DFT results

NaHF₂ (space group I4/mcm, #140) | r²SCAN | electron density of states mass 0.57 m_e | effective density of conduction states at 300 K 1.1e+19 per cm³ | hole mass 4.2 m_e | hole density of states mass 10 m_e | effective density of valence states at 300 K 8.1e+20 per cm³ | distance to the next valence band 0.02 eV
Sr₆ZnIr₂O₁₂ (space group C2/m, #12) | r²SCAN | electron density of states mass 3.3 m_e | effective density of conduction states at 300 K 1.5e+20 per cm³ | distance to the next conduction band of its spin 0.14 eV | hole mass 7.5 m_e | hole density of states mass 8.0 m_e | effective density of valence states at 300 K 5.6e+20 per cm³
C₁₂H₁₇NOZn (space group P1̄, #2) | r2SCAN+rVV10 | electron density of states mass 4.8 m_e | effective density of conduction states at 300 K 2.6e+20 per cm³ | distance to the next conduction band 0.18 eV | hole mass 9.5 m_e | hole density of states mass 9.8 m_e | effective density of valence states at 300 K 7.7e+20 per cm³
Ba₃HoInS₆ (space group R3̄c, #167) | r2SCAN+rVV10 | electron density of states mass 0.73 m_e | effective density of conduction states at 300 K 1.6e+19 per cm³ | distance to the next conduction band 0.22 eV | hole mass 1.7 m_e | hole density of states mass 4.6 m_e | effective density of valence states at 300 K 2.5e+20 per cm³
Tl₃Sc₃NpSe₈ (space group R3̄m, #166) | r2SCAN+rVV10 | electron density of states mass 5.7 m_e | effective density of conduction states at 300 K 3.4e+20 per cm³ | distance to the next conduction band of its spin 0.04 eV | hole mass 0.33 m_e | hole density of states mass 0.39 m_e | effective density of valence states at 300 K 6.1e+18 per cm³
Te2Br (space group Pnma) | r2SCAN+rVV10 | electron density of states mass 0.74 m_e | effective density of conduction states at 300 K 1.6e+19 per cm³ | distance to the next conduction band 0.00 eV | hole mass 0.41 m_e | hole density of states mass 1.4 m_e | effective density of valence states at 300 K 4.3e+19 per cm³
Al₃O₃N (space group Pnma, #62) | r²SCAN | electron density of states mass 0.38 m_e | effective density of conduction states at 300 K 5.9e+18 per cm³ | distance to the next conduction band 1.34 eV | hole mass 1.7 m_e | hole density of states mass 2.8 m_e | effective density of valence states at 300 K 1.2e+20 per cm³
NaLiTl₂F₈ (space group P2/m, #10) | r²SCAN | electron density of states mass 0.50 m_e | effective density of conduction states at 300 K 8.9e+18 per cm³ | distance to the next conduction band 1.98 eV | hole mass 3.5 m_e | hole density of states mass 6.6 m_e | effective density of valence states at 300 K 4.2e+20 per cm³
CuRhF₆ (space group P3̄1c, #163) | r²SCAN | electron density of states mass 10 m_e | effective density of conduction states at 300 K 8.4e+20 per cm³ | distance to the next conduction band of its spin 0.00 eV | distance to the conduction bottom of the other spin 1.99 eV | hole mass 3.1 m_e | hole density of states mass 3.8 m_e
C18H36N8O8S2 (space group P-1) | r2SCAN+rVV10 | electron density of states mass 4.4 m_e | effective density of conduction states at 300 K 2.3e+20 per cm³ | distance to the next conduction band 0.27 eV | hole mass 11 m_e | hole density of states mass 11 m_e | effective density of valence states at 300 K 9.1e+20 per cm³
KBaUS4 (space group I4mm) | r2SCAN+rVV10 | electron density of states mass 9.1 m_e | effective density of conduction states at 300 K 6.9e+20 per cm³ | distance to the next conduction band of its spin 0.00 eV | hole density of states mass 27 m_e | effective density of valence states at 300 K 3.5e+21 per cm³ | distance to the next valence band of its spin 0.19 eV
YTaON₂ (space group P1, #1) | r²SCAN | electron density of states mass 0.60 m_e | effective density of conduction states at 300 K 1.2e+19 per cm³ | distance to the next conduction band 0.12 eV | hole mass 4.3 m_e | hole density of states mass 6.0 m_e | effective density of valence states at 300 K 3.7e+20 per cm³
LiUBr₆ (space group C2, #5) | r2SCAN+rVV10 | electron density of states mass 18 m_e | effective density of conduction states at 300 K 1.9e+21 per cm³ | distance to the next conduction band of its spin 0.01 eV | hole density of states mass 27 m_e | effective density of valence states at 300 K 3.4e+21 per cm³ | distance to the next valence band of its spin 0.26 eV
C₁₈H₁₈N₄O₆ (space group P1, #1) | r2SCAN+rVV10 | electron density of states mass 7.1 m_e | effective density of conduction states at 300 K 4.8e+20 per cm³ | distance to the next conduction band 1.07 eV | hole mass 2.7 m_e | hole density of states mass 4.7 m_e | effective density of valence states at 300 K 2.5e+20 per cm³
MnHPO3 (space group P21/c) | r2SCAN+U | electron density of states mass 5.9 m_e | effective density of conduction states at 300 K 3.6e+20 per cm³ | distance to the next conduction band of its spin 0.04 eV | hole mass 33 m_e | hole density of states mass 14 m_e | effective density of valence states at 300 K 1.4e+21 per cm³
huntite-type TbFe₃(BO₃)₄ | r2SCAN+U | electron density of states mass 20 m_e | effective density of conduction states at 300 K 2.3e+21 per cm³ | distance to the next conduction band of its spin 0.00 eV | hole mass 3.6 m_e | hole density of states mass 3.6 m_e | effective density of valence states at 300 K 1.7e+20 per cm³
Ca2FeGaO5 (space group Pnma) | r2SCAN+U | electron density of states mass 14 m_e | effective density of conduction states at 300 K 1.3e+21 per cm³ | distance to the next conduction band of its spin 0.00 eV | hole mass 0.75 m_e | hole density of states mass 2.0 m_e | effective density of valence states at 300 K 6.9e+19 per cm³
ScPO₄ (space group P6₃mc, #186) | r²SCAN | electron density of states mass 8.3 m_e | effective density of conduction states at 300 K 6e+20 per cm³ | distance to the next conduction band 0.08 eV | hole mass 2.9 m_e | hole density of states mass 13 m_e | effective density of valence states at 300 K 1.1e+21 per cm³
Li2BaSnTe4 (space group I-42m) | r2SCAN+rVV10 | electron density of states mass 0.33 m_e | effective density of conduction states at 300 K 4.7e+18 per cm³ | distance to the next conduction band 2.24 eV | hole mass 0.57 m_e | hole density of states mass 0.61 m_e | effective density of valence states at 300 K 1.2e+19 per cm³
Cs₂Be₂AsP (space group Cm, #8) | r2SCAN+rVV10 | electron density of states mass 2.9 m_e | effective density of conduction states at 300 K 1.3e+20 per cm³ | distance to the next conduction band 0.19 eV | hole mass 0.48 m_e | hole density of states mass 3.5 m_e | effective density of valence states at 300 K 1.6e+20 per cm³
K₃LaBi₂S₆ (space group C2/m, #12) | r2SCAN+rVV10 | electron density of states mass 1.4 m_e | effective density of conduction states at 300 K 4e+19 per cm³ | distance to the next conduction band 0.74 eV | hole mass 1.7 m_e | hole density of states mass 6.7 m_e | effective density of valence states at 300 K 4.4e+20 per cm³
SrSn₃I₈ (space group R3̄m, #166) | r2SCAN+rVV10 | electron density of states mass 0.55 m_e | effective density of conduction states at 300 K 1e+19 per cm³ | distance to the next conduction band 0.53 eV | hole mass 1.0 m_e | hole density of states mass 2.8 m_e | effective density of valence states at 300 K 1.2e+20 per cm³
Ba₃Ca₂Si₂N₆ (space group C2/c, #15) | r²SCAN | electron density of states mass 0.60 m_e | effective density of conduction states at 300 K 1.2e+19 per cm³ | distance to the next conduction band 0.48 eV | hole mass 1.8 m_e | hole density of states mass 2.5 m_e | effective density of valence states at 300 K 1e+20 per cm³
Na2LiOCl (space group P4/mmm) | r²SCAN | electron density of states mass 0.43 m_e | effective density of conduction states at 300 K 7e+18 per cm³ | distance to the next conduction band 2.55 eV | hole mass 6.8 m_e | hole density of states mass 18 m_e | effective density of valence states at 300 K 1.9e+21 per cm³